Calculated properties

CoPd₅P [P4/mmm]
functional: r²SCAN
bulk elastic modulus: 179 GPa

NbS [I4₁md]
functional: r²SCAN
bulk elastic modulus: 189 GPa

LaTiPt₂Zn [I4̄m2]
functional: r²SCAN
bulk elastic modulus: 124 GPa

Cu₂ZnSnSe₂S₂ [Fmm2]
functional: r²SCAN
bulk elastic modulus: 70 GPa

Y₁₂Zn₆Sn [Im3̄]
functional: r²SCAN
bulk elastic modulus: 54 GPa

LaMg₂Zn₂Sn₂ [R3̄m]
functional: r²SCAN
bulk elastic modulus: 56 GPa

Ag2MoTe4O12 [C2/c]
functional: r²SCAN
bulk elastic modulus: 41 GPa

Ag2BiV3S6 [P-62m]
functional: r²SCAN
bulk elastic modulus: 66 GPa

SrNi₂B₂ [Cmcm]
functional: r²SCAN
bulk elastic modulus: 96 GPa

Sr2Bi2Se5 [P-3m1]
functional: r2SCAN+rVV10
bulk elastic modulus: 38 GPa

AlCl₃ [C2/m]
functional: r2SCAN+rVV10
bulk elastic modulus: 24 GPa

TaWTe4 [Cm]
functional: r2SCAN+rVV10
bulk elastic modulus: 48 GPa

Nb₃SBr₇ [P3m1]
functional: r2SCAN+rVV10
bulk elastic modulus: 34 GPa

Tm₃Ni₆Ga₂ [Im3̄m]
functional: r²SCAN
bulk elastic modulus: 118 GPa

K₂Ca(SO₄)₂·H₂O [P2₁/m]
functional: r²SCAN
bulk elastic modulus: 39 GPa

Sc₆Ru₅Pt [Cmmm]
functional: r²SCAN
bulk elastic modulus: 154 GPa